Crystal & System & Method & Remark & Total mass-weighted distortion ΔQ (+1/0) [amu^½ Å] & Largest single-atom relaxation between charge states +1 and 0 [Å] \\
\hline
β-trisilicon tetranitride & vacancy-aluminum pair (V$_{N}$–Al$_{Si}$), on the N site with 3 Si neighbours at a mean 1.73 Å, net spin 1 μB at charge +1 and 0 μB at charge 0 & HISS & one charge is never the lowest (negative U) & 3.18 & 0.41 \\